{"compound": "gaseous AuMe(NH3)", "system": "name: ammine(methyl)gold", "method": "ωB97M-V//ωB97X-D3(BJ)", "Au 6s share of the orbital emptied by vertical ionization [%]": 40, "C 2p share of the orbital emptied by vertical ionization [%]": 38, "Au 5d share of the orbital emptied by vertical ionization [%]": 17, "root-mean-square radius of the orbital emptied by vertical ionization [Å]": 1.6}
{"compound": "gaseous Au(PMe3)", "system": "name: (trimethylphosphine)gold", "method": "ωB97M-V//ωB97X-D3(BJ)", "Au 6s share of the orbital emptied by vertical ionization [%]": 59, "P 3p share of the orbital emptied by vertical ionization [%]": 14, "P 3s share of the orbital emptied by vertical ionization [%]": 9, "Au 5d share of the orbital emptied by vertical ionization [%]": 5, "share of the orbital emptied by vertical ionization that lies outside the free atoms' occupied shells [%]": 9, "root-mean-square radius of the orbital emptied by vertical ionization [Å]": 2.1}